Simulation summary

With hybrid DFT (HSE06), we obtain for CsPaF6 [P63/mmc, no. 194] a calculated minimum direct energy gap of 6.89 eV.
With hybrid DFT (HSE06), we obtain for TlPbCuO2 [P-1, no. 2] a calculated minimum direct energy gap of 1.68 eV.